Calculated properties

According to WC, ZrFe$_{2}$OsB$_{2}$ (space group No. 65) (remark: doubtful: it includes the strain energy of another functional's geometry) has an enthalpy of mixing ΔH$_{mix}$ from the P6/mmm end members ZrFe$_{3}$B$_{2}$ and ZrOs$_{3}$B$_{2}$ of -8.328 meV atom⁻¹.